Calculations on the aqueous [Ta(C3H2O4)(C3H3O4)(OH)3]⁻ ion (distorted octahedral, singlet, ligand bound by 3 carboxyl O, protonated at carboxyl O; ligand, in any protonation state: malonate) with ωB97M-V/SMD//B3LYP-D4 with no outer waters yield a lowest Wiberg bond order from Ta to the ligand's carboxyl O of 0.37, a highest Wiberg bond order from Ta to the ligand's carboxyl O of 0.58, a lowest Wiberg bond order from Ta to hydroxide of 0.96 and a highest Wiberg bond order from Ta to hydroxide of 0.98.